crystal; symmetry; case; functional; remark; result
Y on Mo's site beside a vacancy of Se in free-standing monolayer 2H-MoSe2; -; -; HSE06; such values missed their lab check; "charge-state transition level (0/+) referenced to the VBM -0.01 eV; charge-state transition level (0/+) under the CBM 1.99 eV; charge-state transition energy E(+1/0) on the absolute vacuum scale -5.74 eV; charge-state transition level (-/0) referenced to the VBM 0.88 eV; charge-state transition level (-/0) under the CBM 1.10 eV; charge-state transition energy E(0/-1) on the absolute vacuum scale -4.84 eV"
NbSi2; P6222; O trapped at a vacancy of Si; RPBE on rescaled r2SCAN geometries; not checked against measurements; "log₁₀ c_v for 50% O trapping at 100 °C (c_v in vacancies per host atom) -22.9; log₁₀ c_v for 50% O trapping at 400 °C (c_v in vacancies per host atom) -13.0; log₁₀ c_v for 50% O trapping at 800 °C (c_v in vacancies per host atom) -8.4"
bare InAs(110) surface; -; band of the antisymmetric C-H stretch of CH3 bonded to Si (6 modes per cell) at the reacting site after the step SiMe3(NMe2) → SiMe3* + NMe2*, in-plane cell area of 1.6 nm²; PBEsol; "not checked against measurements; the product may have lower forms; rough, from few k-points"; infrared intensity per cell, sum of the two in-plane polarizations 14 km/mol
bare (001) surface of monoclinic HfO2; -; etch step Br2(g) → Br (on 1 Hf and 1 O) + Br (on 2 Hf), with the surface's Hf-O formed, and Hf-O parted (Br2 breaking its Br-Br bond), surface area of 1.06 nm² per cell; r2SCAN+rVV10; "not checked against measurements; a higher saddle may lie on the way; the saddle covers only a later part of the step; the saddle covers only part of the step; the surface is metastable, as it has a lower form"; reverse activation energy 0.49 eV
β-Si3N4; -; complex of carbon on the nitrogen site and magnesium on the silicon site, charge 0, spin 1/2, on the N site with 3 Si at a mean 1.73 Å, about C1 symmetry, nucleus: Si with 4 N at 1.71 to 1.89 Å, 2.68 Å from the atom with the most spin; PBEsol on HSE06 geometries; the isotropic part lacks core polarization; "²⁹Si Fermi contact term -18.7 MHz; anisotropic HF interaction constant b for ²⁹Si (defined by A∥ = a + 2b) -2.13 MHz"
an O vacancy with added 2 H near the interface of SiO2 on the polar faces of GaN; -; 1.4 Å into the amorphous SiO2 from interface 2, the N face, (000-1), of GaN against SiO2; HSE06; "one site in one model; a metastable level; includes a wider rearrangement of the stack; this method missed its lab check"; (+2/+1) charge transition level above the VBM of GaN 2.91 eV
Hf-alloyed RP Sr5Ti4O13 (1 Ti → Hf per 2 f.u.); -; stress-free C2 structure; r2SCAN+rVV10; not checked against measurements; "average distance from Sr to its bonded neighbors 2.707 Å; shortest bond distance involving strontium 2.465 Å; effective coordination number (ECoN) of Sr 10.2; maximum Sr displacement from the ideal position 0.10 Å; average distance from Ti to its bonded neighbors 1.955 Å; shortest bond distance involving titanium 1.926 Å"
F-terminated α-Al2O3(0001) (10.2 F/nm²); -; ligand transfer F* + In(CH3)3 → CH3* + InF(CH3)2, which hands CH3 to a top Al atom (originally bonded to 2 O and 2 F), surface area of 1.37 nm² per cell; HSE06-D3(BJ)//r2SCAN+rVV10; "not checked against measurements; the starting site has a lower form"; "initial-state adsorption energy E_ads (negative values indicate binding) -1.34 eV; ΔE_rxn (separated reactants → separated products) 0.35 eV; ΔE_rxn (separated reactants → adsorbed products, before desorption) -1.43 eV; desorption energy of the gaseous reaction product 1.79 eV"
out-diffusion of O toward the Al-terminated γ-TiAl(110) surface; -; indices of the four-atom cell, the most weakly bound atom of an adsorbed layer of 10.2 O atoms/nm² (7 per cell), with the others left on the surface, from its most stable site 2.15 to 5 Å deep to that up to 2.15 Å deep; BEEF-vdW on rescaled rev-vdW-DF2 geometries; not checked against measurements; overall activation barrier E_a (not ZPE-corrected) 0.87 eV
wurtzite AlN; P63mc; Sc on Al's site next to interstitial N, in its lowest form at each charge; HSE06; not checked against measurements; "CTL (0/-1) referenced to the valence band edge, cell volume changed hydrostatically by -1.5% 2.586 eV; CTL (0/-1) referenced to the valence band edge, cell volume changed hydrostatically by +1.5% 2.563 eV; (0/-1) charge transition level above the VBM at -2% biaxial strain in the (001) plane 2.870 eV; (0/-1) charge transition level above the VBM at +2% biaxial strain in the (001) plane 2.294 eV; (0/-1) charge transition level above the VBM at -1% strain under uniaxial stress along [100], most favorable defect orientation 2.662 eV; (0/-1) charge transition level above the VBM at +1% strain under uniaxial stress along [100], most favorable defect orientation 2.552 eV"
Ru(chd)(CO)3* → Ru(cyclo[CH2CHCHCHCHCH])(CO)3* + H* (chd = 1,3-cyclohexadiene) on Ru(10-15) with a preadsorbed NH layer of 5.9 per nm²; -; 1.69 nm² cell, chd: 1,3-cyclohexadiene; RPBE//rev-vdW-DF2; "the layer rearranges into a higher form than its reference, and a lower one may exist; an adsorbed state may be short-lived; the search may have missed a lower arrangement of the layer; DFT didn't follow the whole path"; barrier height from the adsorbed reactant to the transition state 1.60 eV
Si(111) surface with all other sites capped by H; -; band of the wag of SiH2 bonded to two Si (one mode per cell) at the reacting site after the step Si2H6(g) → Si2H5* + H* (at two neighbouring top atoms (bare Si and bare Si)), in-plane cell area of 1.2 nm²; rev-vdW-DF2; the product may have lower forms; harmonic vibrational wavenumber ν̃ 682 cm⁻¹
H_i in a-In-Ga-Zn-O (In:Ga:Zn = 1:2:1); -; model 5 (171 atoms/cell); HSE06 + transition-state theory with r2SCAN prefactors; "a learned potential made the glass; the activation energy is too high, to judge by measurements; the highest saddle's energy is only estimated"; "log10 defect diffusivity (cm²/s), 100 °C, E_F at conduction band minimum, trapping at q = -1 -16.0; log10 defect diffusivity (cm²/s), 200 °C, E_F at conduction band minimum, trapping at q = -1 -12.9; log10 defect diffusivity (cm²/s), 300 °C, E_F at conduction band minimum, trapping at q = -1 -10.9; log10 defect diffusivity (cm²/s), 400 °C, E_F at conduction band minimum, trapping at q = -1 -9.6"
t-Te; -; interstitial manganese, using elemental reference phases for the atomic chemical potentials; rev-vdW-DF2 with HSE06 band edges; "an unsure finite-size correction; a lower state may be missing; not checked against measurements"; "defect formation energy at mid-gap 0.68 eV; favored charge state for the Fermi level at the gap center 1 e"
4H-SiC; -; complex of nitrogen on the carbon site and oxygen on the carbon site, 4H polytype, charge -1, C1 symmetry, atom: the defect's N, with 3 Si as neighbours; r²SCAN; -; "maximum eigenvalue of the atom's 3×3 on-site Hessian block (all other atoms frozen) 32.8 eV/Å²; on-site force constant along the intermediate principal axis (all other atoms fixed) 28.8 eV/Å²; on-site IFC (softest axis, other atoms fixed) 11.0 eV/Å²"
amorphous Ga-Zn oxide (Ga:Zn = 1:1); -; "Ga atom (bonded to 4 O; 3.90 Å from the defect) at an O vacancy (charge +2; the missing O was bonded to 2 Ga and 1 Zn; nearest metals Zn at 1.6 Å, Ga at 2.2 Å, Ga at 2.6 Å, Zn at 3.2 Å and Ga at 3.3 Å)"; LAK on r2SCAN geometries; "such values missed their lab check; a learned potential made the glass; includes a lasting rearrangement of the glass; the sign means little, as η is near 1"; ⁷¹Ga quadrupolar coupling constant C_Q -13.5 MHz